First-principles data

Formula & Symmetry & Case & Method & Electron band mass [m_0] \\
\hline
BeCd₂Se₂Te & P3m1, No. 156 & on the lattice of BeZn2Se2Te & HSE06 & 0.16 \\